Calculated properties

glassy InGaZnO<sub>4</sub>, Zn atom (neighbours O at 1.86 and 1.92 Å; nearest metal Ga at 2.70 Å; 1.83 Å from the defect) with the most spin in its sphere at an O vacancy (charge +1; the missing O was bonded to 1 Ga and 2 Zn; nearest metals Zn at 1.8 Å, Ga at 1.8 Å, Zn at 2.3 Å, Zn at 2.6 Å and Zn at 3.2 Å) by LAK on r2SCAN geometries (remark: not checked against measurements; a learned potential made the glass; it may ionize in a larger cell; the isotropic part lacks core polarization; this form is never the stable one in HSE06) -> isotropic part of the ⁶⁷Zn hyperfine interaction 332 MHz, ⁶⁷Zn hyperfine tensor eigenvalue closest to zero 320 MHz, intermediate-magnitude principal value of the ⁶⁷Zn hyperfine tensor 325 MHz, largest-magnitude principal value of the ⁶⁷Zn hyperfine tensor 351 MHz
amorphous SiO2 with 4.1 OH per nm², (ethylcyclopentadienyl)(pyrrolyl)ruthenium adsorbed on a full inhibitor layer of bis(dimethylamino)dimethylsilane (bound by SiMe2(NMe2)2 + H* → SiC4H12N* + C2H7N; 2.1 per nm²), less one molecule per cell,, 1.45 nm² cell, gas at 10 Pa by transition-state theory on rev-vdW-DF2//r2SCAN+rVV10 (remark: not checked against measurements; one patch of a glass that a learned potential made; the reference layer relaxed to a lower form; the slab has a lower form; with estimated vibrations) -> base-10 logarithm of the equilibrium fractional coverage of the intact adsorbate at 250 °C, without reactions -5.1